Calculated properties

Q: What does derived from r2SCAN and from AFQMC on cohesion (with the RPA's size correction) give for ZnBe3O4 (zinc beryllium oxide) [I-42m]?
A: The E_coh/V (AFQMC) is 0.694 eV/Å³.